First-principles data

We ran r2SCAN+rVV10 with HSE06 band edges on Cu(001) on a X1 oxyorthosilicate-type La2SiO5(100) substrate and found that its n-type barrier height is 2.43 eV. When Re(0001) on a Sr-terminated orthorhombic perovskite-type SrHfO3(101) substrate is calculated with r2SCAN+rVV10 (remark: this method failed a lab check: a work of adhesion's change between two substrates), the interface separation energy is 1.20 J/m², the work of adhesion (capped at twice the metal surface energy) is 1.20 J/m² and the contact angle (CA) is 129 °. We ran r2SCAN with HSE06 band edges on a CdZr/HfO2 stack (remark: a learned potential made the glass; doubtful) and found that its p-type barrier height is 4.30 eV. When Zr(10-11) deposited on YInO3(10-10) is calculated with r2SCAN+rVV10 (remark: this method failed a lab check: work of separation), the work of separation per unit area is 3.62 J/m². When PbBi2Te4/Bi2Se3 bilayer is calculated with r2SCAN+rVV10, the areal binding energy is 13.9 meV Å⁻², the vdW gap width is 3.46 Å and the interface dipole Δ is -0.0726 eV. We ran r2SCAN+rVV10 with HSE06 band edges on the hexagonal C(0001)/WSe2(0001) interface (remark: this method failed a lab check: a barrier's change between two metals on one substrate) and found that its n-type barrier height is 0.964 eV and its p-type barrier height is 0.452 eV. We ran r2SCAN+rVV10 with HSE06 band edges on a PtTe contact to 1L-TiS3 (remark: this method failed a lab check: a barrier's change between two contacts, against spectra) and found that its n-type barrier height is 0.353 eV and its p-type barrier height is 0.762 eV. When Ta4AlC3(0001) deposited on rhombohedral Ga2O3(01-12), lattice match 2 is calculated with r2SCAN+rVV10 (remark: this method failed a lab check: work of separation), the work of separation per unit area is 3.00 J/m². We ran r2SCAN+rVV10 on Nb3S4(10-10) deposited on Mo(100) and found that its work of separation per unit area is 2.55 J/m², its d_min (film–substrate) is 2.31 Å and its ΔΦ (Nb3S4 relative to Mo) is 1.14 eV. When R-3c Zr3O(0001) on P63/mmc Zr(0001) is calculated with r2SCAN+rVV10, the work of separation per unit area is 4.10 J/m², the d_min (film–substrate) is 3.16 Å and the ΔΦ (Zr3O relative to Zr) is 0.0237 eV. We ran DFT (r2SCAN) on trigonal CaBe2As2 (P-3m1) and found that its atomic volume is 18 Å³/atom. When Ir(111) on a rutile-type MgF2(100) substrate is calculated with r2SCAN+rVV10 with HSE06 band edges, the n-type barrier height is 3.61 eV. When V6Si5(010) deposited on Ca2Ge(001) is calculated with r2SCAN+rVV10, the d_min (film–substrate) is 2.48 Å and the interface dipole Δ is 2.08 eV. When InOBr/GeS bilayer is calculated with r2SCAN+rVV10 with HSE06 band edges (remark: this method failed a lab check: barrier for holes), the barrier height for holes going from GeS to InOBr is 2.47 eV. We ran r2SCAN+rVV10 with HSE06 band edges on a cubic La2O3(110)/AlInAs2(100) [zincblende (110)] stack, lattice match 2 and found that its barrier height for holes going from La2O3 to AlInAs2 is -2.73 eV and its barrier height for electrons going from AlInAs2 to La2O3 is 0.785 eV. When a Ca2ZnN2(001)/Cu2ZnSnS4(001) stack is calculated with r2SCAN+rVV10 with HSE06 band edges, the barrier height for holes going from Ca2ZnN2 to Cu2ZnSnS4 is 0.490 eV and the barrier height for electrons going from Cu2ZnSnS4 to Ca2ZnN2 is 0.759 eV.